Calculated properties

compound & space group & case & theory & maximum phase-matched d$_{eff}$ at 1064 nm [pm/V] & phase-matched second-harmonic figure of merit d_eff²/n³ at a fundamental wavelength of 1064 nm [pm²/V²] & powder SHG coefficient at 1064 nm [pm/V] & maximum SHG coefficient d for parallel pump and harmonic polarizations at 1064 nm [pm/V] \\
\hline
Ra$_5$Nb$_2$O$_{10}$ (radium niobium oxide) & #36 & wavelength: 1064 & at 1064 nm, r²SCAN carried to HSE06's gap by Miller's rule & 0.00 & 0.00 & 1.07 & 1.47 \\